Relaxed structures from a DFT study of an ordered alloy with In on 1 of 16 W sites in W (Im-3m); neutral W15In cell of symmetry Pm-3m, in tension along [100]

They can include metastable forms, forms that only their symmetry keeps from distorting, and reference structures, such as a clean host or a free molecule. Many lattices were held, and may come from another functional.

The crystal with its guest (W15In), relaxed in r2SCAN with the lattice free:
{"group": "Pm-3m", "cell": {"a": 6.363}, "sites": [["In", "1a", 0, 0, 0], ["W", "1b", 0.5, 0.5, 0.5], ["W", "3c", 0, 0.5, 0.5], ["W", "3d", 0, 0, 0.5], ["W", "8g", 0.2545, 0.2545, 0.2545]]}

The crystal with its guest (W15In), relaxed in r2SCAN with its tensile strain held at 1% and its other strains free:
{"group": "P4/mmm", "cell": {"a": 6.345, "c": 6.427}, "sites": [["In", "1a", 0, 0, 0], ["W", "1b", 0, 0, 0.5], ["W", "1c", 0.5, 0.5, 0], ["W", "1d", 0.5, 0.5, 0.5], ["W", "2e", 0, 0.5, 0.5], ["W", "2f", 0, 0.5, 0], ["W", "8r", 0.2544, 0.2544, 0.2548]]}

The crystal with its guest (W15In), relaxed in r2SCAN with its tensile strain held at 2.5% and its other strains free:
{"group": "P4/mmm", "cell": {"a": 6.317, "c": 6.522}, "sites": [["In", "1a", 0, 0, 0], ["W", "1b", 0, 0, 0.5], ["W", "1c", 0.5, 0.5, 0], ["W", "1d", 0.5, 0.5, 0.5], ["W", "2e", 0, 0.5, 0.5], ["W", "2f", 0, 0.5, 0], ["W", "8r", 0.2543, 0.2543, 0.2552]]}

The crystal with its guest (W15In), relaxed in r2SCAN with its tensile strain held at 5% and its other strains free:
{"group": "P4/mmm", "cell": {"a": 6.271, "c": 6.681}, "sites": [["In", "1a", 0, 0, 0], ["W", "1b", 0, 0, 0.5], ["W", "1c", 0.5, 0.5, 0], ["W", "1d", 0.5, 0.5, 0.5], ["W", "2e", 0, 0.5, 0.5], ["W", "2f", 0, 0.5, 0], ["W", "8r", 0.254, 0.254, 0.2561]]}

The crystal with its guest (W15In), relaxed in r2SCAN with its tensile strain held at 7.5% and its other strains free:
{"group": "P4/mmm", "cell": {"a": 6.222, "c": 6.84}, "sites": [["In", "1a", 0, 0, 0], ["W", "1b", 0, 0, 0.5], ["W", "1c", 0.5, 0.5, 0], ["W", "1d", 0.5, 0.5, 0.5], ["W", "2e", 0, 0.5, 0.5], ["W", "2f", 0, 0.5, 0], ["W", "8r", 0.2535, 0.2535, 0.257]]}

The crystal with its guest (W15In), relaxed in r2SCAN with its tensile strain held at 10% and its other strains free:
{"group": "P4/mmm", "cell": {"a": 6.169, "c": 6.999}, "sites": [["In", "1a", 0, 0, 0], ["W", "1b", 0, 0, 0.5], ["W", "1c", 0.5, 0.5, 0], ["W", "1d", 0.5, 0.5, 0.5], ["W", "2e", 0, 0.5, 0.5], ["W", "2f", 0, 0.5, 0], ["W", "8r", 0.2529, 0.2529, 0.2582]]}

The crystal with its guest (W15In), relaxed in r2SCAN with its tensile strain held at 12.5% and its other strains free:
{"group": "P4/mmm", "cell": {"a": 6.114, "c": 7.158}, "sites": [["In", "1a", 0, 0, 0], ["W", "1b", 0, 0, 0.5], ["W", "1c", 0.5, 0.5, 0], ["W", "1d", 0.5, 0.5, 0.5], ["W", "2e", 0, 0.5, 0.5], ["W", "2f", 0, 0.5, 0], ["W", "8r", 0.2524, 0.2524, 0.2593]]}

The crystal with its guest (W15In), relaxed in r2SCAN with its tensile strain held at 15% and its other strains free:
{"group": "P4/mmm", "cell": {"a": 6.057, "c": 7.318}, "sites": [["In", "1a", 0, 0, 0], ["W", "1b", 0, 0, 0.5], ["W", "1c", 0.5, 0.5, 0], ["W", "1d", 0.5, 0.5, 0.5], ["W", "2e", 0, 0.5, 0.5], ["W", "2f", 0, 0.5, 0], ["W", "8r", 0.2519, 0.2519, 0.2604]]}

The crystal with its guest (W15In), relaxed in r2SCAN with its tensile strain held at 20% and its other strains free:
{"group": "P4/mmm", "cell": {"a": 5.931, "c": 7.636}, "sites": [["In", "1a", 0, 0, 0], ["W", "1b", 0, 0, 0.5], ["W", "1c", 0.5, 0.5, 0], ["W", "1d", 0.5, 0.5, 0.5], ["W", "2e", 0, 0.5, 0.5], ["W", "2f", 0, 0.5, 0], ["W", "8r", 0.2516, 0.2516, 0.259]]}

The crystal with its guest (W15In), relaxed in r2SCAN with its tensile strain held at 17.5% and its other strains free:
{"group": "P4/mmm", "cell": {"a": 5.999, "c": 7.477}, "sites": [["In", "1a", 0, 0, 0], ["W", "1b", 0, 0, 0.5], ["W", "1c", 0.5, 0.5, 0], ["W", "1d", 0.5, 0.5, 0.5], ["W", "2e", 0, 0.5, 0.5], ["W", "2f", 0, 0.5, 0], ["W", "8r", 0.2515, 0.2515, 0.2613]]}

The crystal with its guest (W15In), relaxed in r2SCAN with its tensile strain held at 19.38% and its other strains free:
{"group": "P4/mmm", "cell": {"a": 5.952, "c": 7.596}, "sites": [["In", "1a", 0, 0, 0], ["W", "1b", 0, 0, 0.5], ["W", "1c", 0.5, 0.5, 0], ["W", "1d", 0.5, 0.5, 0.5], ["W", "2e", 0, 0.5, 0.5], ["W", "2f", 0, 0.5, 0], ["W", "8r", 0.2514, 0.2514, 0.2605]]}

The crystal with its guest (W15In), relaxed in r2SCAN with its tensile strain held at 18.75% and its other strains free:
{"group": "P4/mmm", "cell": {"a": 5.97, "c": 7.556}, "sites": [["In", "1a", 0, 0, 0], ["W", "1b", 0, 0, 0.5], ["W", "1c", 0.5, 0.5, 0], ["W", "1d", 0.5, 0.5, 0.5], ["W", "2e", 0, 0.5, 0.5], ["W", "2f", 0, 0.5, 0], ["W", "8r", 0.2514, 0.2514, 0.2611]]}

The crystal with its guest (W15In), relaxed in r2SCAN with its tensile strain held at 18.14% and its other strains free:
{"group": "P4/mmm", "cell": {"a": 5.985, "c": 7.517}, "sites": [["In", "1a", 0, 0, 0], ["W", "1b", 0, 0, 0.5], ["W", "1c", 0.5, 0.5, 0], ["W", "1d", 0.5, 0.5, 0.5], ["W", "2e", 0, 0.5, 0.5], ["W", "2f", 0, 0.5, 0], ["W", "8r", 0.2514, 0.2514, 0.2613]]}

The crystal with its guest (W15In), relaxed in PBEsol with the lattice free:
{"group": "Pm-3m", "cell": {"a": 6.336}, "sites": [["In", "1a", 0, 0, 0], ["W", "1b", 0.5, 0.5, 0.5], ["W", "3c", 0, 0.5, 0.5], ["W", "3d", 0, 0, 0.5], ["W", "8g", 0.2545, 0.2545, 0.2545]]}

The crystal with its guest (W15In), relaxed in PBEsol with its tensile strain held at 1% and its other strains free:
{"group": "P4/mmm", "cell": {"a": 6.317, "c": 6.399}, "sites": [["In", "1a", 0, 0, 0], ["W", "1b", 0, 0, 0.5], ["W", "1c", 0.5, 0.5, 0], ["W", "1d", 0.5, 0.5, 0.5], ["W", "2e", 0, 0.5, 0.5], ["W", "2f", 0, 0.5, 0], ["W", "8r", 0.2544, 0.2544, 0.2547]]}

The crystal with its guest (W15In), relaxed in PBEsol with its tensile strain held at 2.5% and its other strains free:
{"group": "P4/mmm", "cell": {"a": 6.288, "c": 6.494}, "sites": [["In", "1a", 0, 0, 0], ["W", "1b", 0, 0, 0.5], ["W", "1c", 0.5, 0.5, 0], ["W", "1d", 0.5, 0.5, 0.5], ["W", "2e", 0, 0.5, 0.5], ["W", "2f", 0, 0.5, 0], ["W", "8r", 0.2542, 0.2542, 0.2552]]}

The crystal with its guest (W15In), relaxed in PBEsol with its tensile strain held at 5% and its other strains free:
{"group": "P4/mmm", "cell": {"a": 6.242, "c": 6.653}, "sites": [["In", "1a", 0, 0, 0], ["W", "1b", 0, 0, 0.5], ["W", "1c", 0.5, 0.5, 0], ["W", "1d", 0.5, 0.5, 0.5], ["W", "2e", 0, 0.5, 0.5], ["W", "2f", 0, 0.5, 0], ["W", "8r", 0.2539, 0.2539, 0.2561]]}

The crystal with its guest (W15In), relaxed in PBEsol with its tensile strain held at 7.5% and its other strains free:
{"group": "P4/mmm", "cell": {"a": 6.192, "c": 6.811}, "sites": [["In", "1a", 0, 0, 0], ["W", "1b", 0, 0, 0.5], ["W", "1c", 0.5, 0.5, 0], ["W", "1d", 0.5, 0.5, 0.5], ["W", "2e", 0, 0.5, 0.5], ["W", "2f", 0, 0.5, 0], ["W", "8r", 0.2534, 0.2534, 0.257]]}

The crystal with its guest (W15In), relaxed in PBEsol with its tensile strain held at 10% and its other strains free:
{"group": "P4/mmm", "cell": {"a": 6.138, "c": 6.969}, "sites": [["In", "1a", 0, 0, 0], ["W", "1b", 0, 0, 0.5], ["W", "1c", 0.5, 0.5, 0], ["W", "1d", 0.5, 0.5, 0.5], ["W", "2e", 0, 0.5, 0.5], ["W", "2f", 0, 0.5, 0], ["W", "8r", 0.2529, 0.2529, 0.2581]]}

The crystal with its guest (W15In), relaxed in PBEsol with its tensile strain held at 15% and its other strains free:
{"group": "P4/mmm", "cell": {"a": 6.019, "c": 7.286}, "sites": [["In", "1a", 0, 0, 0], ["W", "1b", 0, 0, 0.5], ["W", "1c", 0.5, 0.5, 0], ["W", "1d", 0.5, 0.5, 0.5], ["W", "2e", 0, 0.5, 0.5], ["W", "2f", 0, 0.5, 0], ["W", "8r", 0.2518, 0.2518, 0.26]]}

The crystal with its guest (W15In), relaxed in PBEsol with its tensile strain held at 17.5% and its other strains free:
{"group": "P4/mmm", "cell": {"a": 5.964, "c": 7.445}, "sites": [["In", "1a", 0, 0, 0], ["W", "1b", 0, 0, 0.5], ["W", "1c", 0.5, 0.5, 0], ["W", "1d", 0.5, 0.5, 0.5], ["W", "2e", 0, 0.5, 0.5], ["W", "2f", 0, 0.5, 0], ["W", "8r", 0.2517, 0.2517, 0.2606]]}

The crystal with its guest (W15In), relaxed in PBEsol with its tensile strain held at 20% and its other strains free:
{"group": "P4/mmm", "cell": {"a": 5.884, "c": 7.603}, "sites": [["In", "1a", 0, 0, 0], ["W", "1b", 0, 0, 0.5], ["W", "1c", 0.5, 0.5, 0], ["W", "1d", 0.5, 0.5, 0.5], ["W", "2e", 0, 0.5, 0.5], ["W", "2f", 0, 0.5, 0], ["W", "8r", 0.2521, 0.2521, 0.2563]]}

The crystal with its guest (W15In), relaxed in PBEsol with its tensile strain held at 12.5% and its other strains free:
{"group": "P4/mmm", "cell": {"a": 6.08, "c": 7.128}, "sites": [["In", "1a", 0, 0, 0], ["W", "1b", 0, 0, 0.5], ["W", "1c", 0.5, 0.5, 0], ["W", "1d", 0.5, 0.5, 0.5], ["W", "2e", 0, 0.5, 0.5], ["W", "2f", 0, 0.5, 0], ["W", "8r", 0.2523, 0.2523, 0.259]]}

The crystal with its guest (W15In), relaxed in RPBE with the lattice free:
{"group": "Pm-3m", "cell": {"a": 6.424}, "sites": [["In", "1a", 0, 0, 0], ["W", "1b", 0.5, 0.5, 0.5], ["W", "3c", 0, 0.5, 0.5], ["W", "3d", 0, 0, 0.5], ["W", "8g", 0.2547, 0.2547, 0.2547]]}

The crystal with its guest (W15In), relaxed in RPBE with its tensile strain held at 1% and its other strains free:
{"group": "P4/mmm", "cell": {"a": 6.405, "c": 6.488}, "sites": [["In", "1a", 0, 0, 0], ["W", "1b", 0, 0, 0.5], ["W", "1c", 0.5, 0.5, 0], ["W", "1d", 0.5, 0.5, 0.5], ["W", "2e", 0, 0.5, 0.5], ["W", "2f", 0, 0.5, 0], ["W", "8r", 0.2546, 0.2546, 0.2549]]}

The crystal with its guest (W15In), relaxed in RPBE with its tensile strain held at 2.5% and its other strains free:
{"group": "P4/mmm", "cell": {"a": 6.376, "c": 6.584}, "sites": [["In", "1a", 0, 0, 0], ["W", "1b", 0, 0, 0.5], ["W", "1c", 0.5, 0.5, 0], ["W", "1d", 0.5, 0.5, 0.5], ["W", "2e", 0, 0.5, 0.5], ["W", "2f", 0, 0.5, 0], ["W", "8r", 0.2545, 0.2545, 0.2554]]}

The crystal with its guest (W15In), relaxed in RPBE with its tensile strain held at 5% and its other strains free:
{"group": "P4/mmm", "cell": {"a": 6.329, "c": 6.745}, "sites": [["In", "1a", 0, 0, 0], ["W", "1b", 0, 0, 0.5], ["W", "1c", 0.5, 0.5, 0], ["W", "1d", 0.5, 0.5, 0.5], ["W", "2e", 0, 0.5, 0.5], ["W", "2f", 0, 0.5, 0], ["W", "8r", 0.2541, 0.2541, 0.2563]]}

The crystal with its guest (W15In), relaxed in RPBE with its tensile strain held at 7.5% and its other strains free:
{"group": "P4/mmm", "cell": {"a": 6.279, "c": 6.905}, "sites": [["In", "1a", 0, 0, 0], ["W", "1b", 0, 0, 0.5], ["W", "1c", 0.5, 0.5, 0], ["W", "1d", 0.5, 0.5, 0.5], ["W", "2e", 0, 0.5, 0.5], ["W", "2f", 0, 0.5, 0], ["W", "8r", 0.2536, 0.2536, 0.2573]]}

The crystal with its guest (W15In), relaxed in RPBE with its tensile strain held at 10% and its other strains free:
{"group": "P4/mmm", "cell": {"a": 6.225, "c": 7.066}, "sites": [["In", "1a", 0, 0, 0], ["W", "1b", 0, 0, 0.5], ["W", "1c", 0.5, 0.5, 0], ["W", "1d", 0.5, 0.5, 0.5], ["W", "2e", 0, 0.5, 0.5], ["W", "2f", 0, 0.5, 0], ["W", "8r", 0.253, 0.253, 0.2586]]}

The crystal with its guest (W15In), relaxed in RPBE with its tensile strain held at 12.5% and its other strains free:
{"group": "P4/mmm", "cell": {"a": 6.166, "c": 7.227}, "sites": [["In", "1a", 0, 0, 0], ["W", "1b", 0, 0, 0.5], ["W", "1c", 0.5, 0.5, 0], ["W", "1d", 0.5, 0.5, 0.5], ["W", "2e", 0, 0.5, 0.5], ["W", "2f", 0, 0.5, 0], ["W", "8r", 0.2523, 0.2523, 0.26]]}

The crystal with its guest (W15In), relaxed in RPBE with its tensile strain held at 15% and its other strains free:
{"group": "P4/mmm", "cell": {"a": 6.108, "c": 7.387}, "sites": [["In", "1a", 0, 0, 0], ["W", "1b", 0, 0, 0.5], ["W", "1c", 0.5, 0.5, 0], ["W", "1d", 0.5, 0.5, 0.5], ["W", "2e", 0, 0.5, 0.5], ["W", "2f", 0, 0.5, 0], ["W", "8r", 0.2519, 0.2519, 0.261]]}

The crystal with its guest (W15In), relaxed in RPBE with its tensile strain held at 20% and its other strains free:
{"group": "P4/mmm", "cell": {"a": 5.977, "c": 7.708}, "sites": [["In", "1a", 0, 0, 0], ["W", "1b", 0, 0, 0.5], ["W", "1c", 0.5, 0.5, 0], ["W", "1d", 0.5, 0.5, 0.5], ["W", "2e", 0, 0.5, 0.5], ["W", "2f", 0, 0.5, 0], ["W", "8r", 0.252, 0.252, 0.2582]]}

The crystal with its guest (W15In), relaxed in RPBE with its tensile strain held at 18.75% and its other strains free:
{"group": "P4/mmm", "cell": {"a": 6.018, "c": 7.628}, "sites": [["In", "1a", 0, 0, 0], ["W", "1b", 0, 0, 0.5], ["W", "1c", 0.5, 0.5, 0], ["W", "1d", 0.5, 0.5, 0.5], ["W", "2e", 0, 0.5, 0.5], ["W", "2f", 0, 0.5, 0], ["W", "8r", 0.2518, 0.2518, 0.2607]]}

The crystal with its guest (W15In), relaxed in RPBE with its tensile strain held at 16.35% and its other strains free:
{"group": "P4/mmm", "cell": {"a": 6.077, "c": 7.474}, "sites": [["In", "1a", 0, 0, 0], ["W", "1b", 0, 0, 0.5], ["W", "1c", 0.5, 0.5, 0], ["W", "1d", 0.5, 0.5, 0.5], ["W", "2e", 0, 0.5, 0.5], ["W", "2f", 0, 0.5, 0], ["W", "8r", 0.2518, 0.2518, 0.2615]]}

The crystal with its guest (W15In), relaxed in RPBE with its tensile strain held at 17.5% and its other strains free:
{"group": "P4/mmm", "cell": {"a": 6.05, "c": 7.548}, "sites": [["In", "1a", 0, 0, 0], ["W", "1b", 0, 0, 0.5], ["W", "1c", 0.5, 0.5, 0], ["W", "1d", 0.5, 0.5, 0.5], ["W", "2e", 0, 0.5, 0.5], ["W", "2f", 0, 0.5, 0], ["W", "8r", 0.2517, 0.2517, 0.2616]]}
